Computed values

We ran DFT-HSE06 on Re on Hf's site in monoclinic HfO2 (space group P21/c) (with the pure elements as reservoirs) (remark: an unsure finite-size correction; a hybrid suits this metal reservoir poorly; not checked against measurements) and found that its E_form at the VBM (q = -5) is 32.68 eV.
We ran DFT-r2SCAN on an O atom (bonded to 1 In and 2 Ga; 2.74 Å from the defect) at interstitial H (charge +1; as a hydroxyl; nearest metals Ga at 2.4 Å, In at 2.6 Å, Ga at 2.7 Å, Ga at 2.9 Å and Ga at 3.0 Å) in amorphous In-Ga-O with In:Ga = 1:5 (remark: not checked against measurements; a learned potential made the glass; without the cell's charged background, about 0.2 eV higher per unit of positive charge; with the core hole its sign may differ) and found that its initial-state O 1s core-level binding energy shift relative to the O average in the defect-free film is 0.63 eV and its initial-state oxygen 1s core-electron binding energy minus that of the same atom without the defect is -0.02 eV.
We ran DFT-r2SCAN on a fluorine–oxygen defect pair (F_i–O_i) in diamond cubic silicon (space group Fd-3m) (net magnetization 0 μB (q = +1), 1 μB (q = 0)) (remark: one charge is never the lowest (negative U); such barriers missed their lab check, and real ones can be far lower) and found that its classical barrier for hole capture at charge state 0 (configuration-coordinate diagram) is 0.08 eV.
When CdTe (space group F-43m) (in uniaxial strain normal to (110), lateral lattice held) is calculated with RPBE (remark: past the first instability in r2SCAN), the true tensile stress σ at ε = 18% is 4.75 GPa, the true tensile stress σ at ε = 21% is 4.71 GPa and the true tensile stress σ at ε = 24% is 4.52 GPa.
We ran r2SCAN+rVV10 on a free-standing brookite TiO2(111) slab with 4 cation layers (indexing cell 9.2 Å × 5.4 Å × 5.1 Å, H2O uptake of 7 per 74 Å² per side) (remark: not checked against measurements; some molecules are loosely bound and turn easily; sensitive to the arrangement of H; the k-mesh can miss a band edge) and found that its E_vac − E_CBM(bulk) averaged over both faces is 4.22 eV.
We ran HSE06 on r2SCAN geometries on crystalline BP (F-43m) containing 3.12 Sn_B impurities per hundred B sites (1.3×10²¹ cm⁻³) (periodically doped with neutral impurities, r2SCAN cell parameters from before doping, excluding SOC) (remark: this method missed its lab check) and found that its Fermi level relative to the valence band maximum is 2.056 eV, its optical effective mass of electrons m*_opt is 0.405 m_e and its unscreened Drude plasma energy is 2.13 eV.
We ran optB88-vdW//rev-vdW-DF2 on the reaction HCOOH* → CHOH* + O* on Ru(0001) precovered with 2.9 PF3 per nm² (1.02 nm² cell) (remark: the same calculation in rev-vdW-DF2 missed its lab check on clean surfaces' barriers; an adsorbed state may be short-lived) and found that its Ea,rev (from separately adsorbed products) is 1.24 eV.
When substitutional C on the Si site near the SiO$_{2}$/4H-SiC(11-20) interface (distance to interface 2 = 0.6 Å, in a-SiO$_{2}$, nearest neighbors 1 × C, 3 × O) is calculated with TASK (remark: one site in one model; the same calculation in HSE06 missed its lab check), the spacing of the (q/q−1) and (q+1/q) charge transition levels, U_eff = ε(q/q−1) − ε(q+1/q), at q = +1 is -0.04 eV.